DFT results

Compound	Symmetry	System	Functional	Remark	Result
metallic silver	Fm-3m, no. 225	(111)[1-10] shear loading, all other σ<sub>ij</sub> = 0	RPBE	so low a stress is rough, and there may be a later peak	shear stress (true) at 17.5% applied shear strain 1.07 GPa
TiO2	P42/mnm	rutile-type structure, in shear on (110) along [001], other stresses relaxed	RPBE	past the first instability in r2SCAN	shear stress (true) at 22.9% applied shear strain 19.2 GPa; shear stress (true) at 24.5% applied shear strain 19.0 GPa; shear stress (true) at 25.4% applied shear strain 18.6 GPa; shear stress (true) at 26.2% applied shear strain 18.2 GPa; shear stress (true) at 28% applied shear strain 17.0 GPa
germanium(II) telluride	R3m, no. 160	polar rhombohedral phase, (11-20)[-1101] shear, remaining stresses relaxed	RPBE	-	shear stress (true) at 1.4% applied shear strain 0.33 GPa; shear stress (true) at 3.5% applied shear strain 0.79 GPa; shear stress (true) at 5.2% applied shear strain 1.08 GPa; shear stress (true) at 6.1% applied shear strain 1.18 GPa
Ru<sub>2</sub>Al<sub>3</sub>	I4/mmm, no. 139	Os<sub>2</sub>Al<sub>3</sub> structure, sheared on the (110) plane in the [1-10] direction, all other stresses zero	DFT (PBEsol)	-	shear stress (true) at 1.4% applied shear strain 1.45 GPa; shear stress (true) at 3.5% applied shear strain 3.63 GPa; shear stress (true) at 7% applied shear strain 7.21 GPa; shear stress (true) at 10.5% applied shear strain 10.5 GPa; shear stress (true) at 14% applied shear strain 13.1 GPa; shear stress (true) at 15.8% applied shear strain 14.1 GPa
GaN	P63mc	ordered alloy with Sc on 1 of 4 Ga sites, wurtzite structure, neutral Ga3ScN4 cell of symmetry P3m1, Sc fills whole (0001) planes, in shear on (10-10) along [-12-10], other stresses relaxed	RPBE	a metastable form, as the cell has a lower one with no load	shear stress (true) at 1.4% applied shear strain 1.19 GPa; shear stress (true) at 3.5% applied shear strain 2.96 GPa; shear stress (true) at 7% applied shear strain 5.73 GPa; shear stress (true) at 10.5% applied shear strain 8.18 GPa; shear stress (true) at 14% applied shear strain 10.2 GPa; shear stress (true) at 17.5% applied shear strain 11.6 GPa
nickel monoaluminide	Pm-3m, no. 221	(112)[11-1] shear loading, all other σ<sub>ij</sub> = 0	RPBE	past the first instability in r2SCAN	shear stress (true) at 14% applied shear strain 8.28 GPa; shear stress (true) at 17.5% applied shear strain 10.4 GPa; shear stress (true) at 21% applied shear strain 12.3 GPa; shear stress (true) at 24.5% applied shear strain 13.7 GPa; shear stress (true) at 28% applied shear strain 14.3 GPa; shear stress (true) at 31.5% applied shear strain 14.2 GPa
platinum cobaltate	R-3m, no. 166	delafossite structure, in shear on (0001) along [01-10], other stresses relaxed	RPBE	-	shear stress (true) at 1.4% applied shear strain 1.07 GPa; shear stress (true) at 3.5% applied shear strain 2.69 GPa; shear stress (true) at 7% applied shear strain 5.38 GPa; shear stress (true) at 10.5% applied shear strain 8.10 GPa; shear stress (true) at 14% applied shear strain 10.9 GPa; shear stress (true) at 17.5% applied shear strain 13.8 GPa
tungsten(IV) selenide	P6<sub>3</sub>/mmc, no. 194	2H, (10-10)[-12-10] shear, all other stress components relaxed	optB88-vdW	-	shear stress (true) at 21% applied shear strain 8.94 GPa; shear stress (true) at 24.5% applied shear strain 8.70 GPa